Calculated properties

Formula, Symmetry, Functional, Density [g/cm³], Energy above competing phases [meV/atom], Cohesive energy [eV/atom], States at Fermi level [per eV per atom]
UHTe, P4/nmm, r2SCAN meta-GGA, 9.78, 22, 4.29, 0.13